Calculated properties

| formula | space group | theory | result |
|---|---|---|---|
| BaAgSn2 | Cmcm | DFT-r2SCAN | avg. Bader vol. (Ba) 29.0 Å³; avg. Bader vol. (Ag) 24.8 Å³; avg. Bader vol. (Sn) 32.8 Å³ |
| Mn2GaGe | I4mm | DFT-r2SCAN | avg. Bader vol. (Mn) 12.9 Å³; avg. Bader vol. (Ga) 17.4 Å³; avg. Bader vol. (Ge) 19.4 Å³ |
| F5SbTl2 | Cmcm | r2SCAN+rVV10 | avg. Bader vol. (Tl) 26.8 Å³; avg. Bader vol. (Sb) 18.5 Å³; avg. Bader vol. (F) 14.2 Å³ |
| Nb6Mo3Rh intermetallic | P21/m | DFT-r2SCAN | avg. Bader vol. (Nb) 15.5 Å³; avg. Bader vol. (Mo) 18.4 Å³; avg. Bader vol. (Rh) 19.9 Å³ |
| Y5FeAu2 | Pbam | DFT-r2SCAN | avg. Bader vol. (Y) 18.9 Å³; avg. Bader vol. (Fe) 32.5 Å³; avg. Bader vol. (Au) 38.2 Å³ |
| lithium aluminum bromide LiAlBr4 | P-42c | r2SCAN+rVV10 | avg. Bader vol. (Li) 3.8 Å³; avg. Bader vol. (Al) 5.3 Å³; avg. Bader vol. (Br) 42.4 Å³ |
| cesium scandium bromide CsScBr4 | C2/c | r2SCAN+rVV10 | avg. Bader vol. (Cs) 39.4 Å³; avg. Bader vol. (Sc) 10.5 Å³; avg. Bader vol. (Br) 39.0 Å³ |
| Mg3Pd6Zn intermetallic | P21/m | DFT-r2SCAN | avg. Bader vol. (Mg) 5.4 Å³; avg. Bader vol. (Pd) 20.6 Å³; avg. Bader vol. (Zn) 11.7 Å³ |
| ScMgHfAg intermetallic | P4mm | DFT-r2SCAN | avg. Bader vol. (Sc) 12.9 Å³; avg. Bader vol. (Mg) 7.8 Å³; avg. Bader vol. (Hf) 33.8 Å³; avg. Bader vol. (Ag) 28.8 Å³ |
| LaMnInSe3 | Cmcm | r2SCAN+rVV10 | avg. Bader vol. (La) 22.0 Å³; avg. Bader vol. (Mn) 14.2 Å³; avg. Bader vol. (In) 30.1 Å³; avg. Bader vol. (Se) 35.6 Å³ |
| Na2Np2O7 | C2/m | r2SCAN+U | avg. Bader vol. (Na) 8.8 Å³; avg. Bader vol. (Np) 14.3 Å³; avg. Bader vol. (O) 15.7 Å³ |
| Ti8NbBi2 intermetallic | C2/m | DFT-r2SCAN | avg. Bader vol. (Ti) 15.3 Å³; avg. Bader vol. (Nb) 22.9 Å³; avg. Bader vol. (Bi) 30.1 Å³ |
| AsCaO6Rh | P-31c | DFT-r2SCAN | avg. Bader vol. (Ca) 12.2 Å³; avg. Bader vol. (Rh) 10.4 Å³; avg. Bader vol. (As) 5.9 Å³; avg. Bader vol. (O) 13.4 Å³ |
| La2Zn5Al3 intermetallic | P-4m2 | DFT-r2SCAN | avg. Bader vol. (La) 23.3 Å³; avg. Bader vol. (Zn) 19.4 Å³; avg. Bader vol. (Al) 18.4 Å³ |
| Ra2SrNpO6 | P21/c | r2SCAN+U | avg. Bader vol. (Ra) 27.9 Å³; avg. Bader vol. (Sr) 16.0 Å³; avg. Bader vol. (Np) 13.7 Å³; avg. Bader vol. (O) 15.5 Å³ |
| holmium rhodium boride HoRh3B2 | P6/mmm | DFT-r2SCAN | avg. Bader vol. (Ho) 14.7 Å³; avg. Bader vol. (Rh) 15.8 Å³; avg. Bader vol. (B) 7.8 Å³ |
| Ca3Rh2H | C2/c | DFT-r2SCAN | avg. Bader vol. (Ca) 15.1 Å³; avg. Bader vol. (Rh) 33.8 Å³; avg. Bader vol. (H) 6.5 Å³ |
| La2PdCu3Al4 | P-4m2 | DFT-r2SCAN | avg. Bader vol. (La) 22.2 Å³; avg. Bader vol. (Pd) 26.1 Å³; avg. Bader vol. (Cu) 23.2 Å³; avg. Bader vol. (Al) 12.3 Å³ |
| thorium chromium silicide ThCr2Si2 | I4/mmm | DFT-r2SCAN | avg. Bader vol. (Th) 22.2 Å³; avg. Bader vol. (Cr) 13.4 Å³; avg. Bader vol. (Si) 20.3 Å³ |
| H3O9P3Sb2 | P-1 | DFT-r2SCAN | avg. Bader vol. (Sb) 20.0 Å³; avg. Bader vol. (H) 10.3 Å³; avg. Bader vol. (P) 3.7 Å³; avg. Bader vol. (O) 16.3 Å³ |
| magnesium indium chromium sulfide MgInCrS4 | Imma | DFT-r2SCAN | avg. Bader vol. (Mg) 6.6 Å³; avg. Bader vol. (In) 14.7 Å³; avg. Bader vol. (Cr) 10.0 Å³; avg. Bader vol. (S) 28.3 Å³ |
| TiNiAu2 intermetallic | Pmmn | DFT-r2SCAN | avg. Bader vol. (Ti) 9.6 Å³; avg. Bader vol. (Ni) 12.7 Å³; avg. Bader vol. (Au) 19.0 Å³ |
| Br2HLa | P63/mmc | r2SCAN+rVV10 | avg. Bader vol. (La) 20.1 Å³; avg. Bader vol. (H) 8.5 Å³; avg. Bader vol. (Br) 36.2 Å³ |
| Ba3GeS5 | I4/mcm | r2SCAN+rVV10 | avg. Bader vol. (Ba) 26.3 Å³; avg. Bader vol. (Ge) 12.1 Å³; avg. Bader vol. (S) 30.5 Å³ |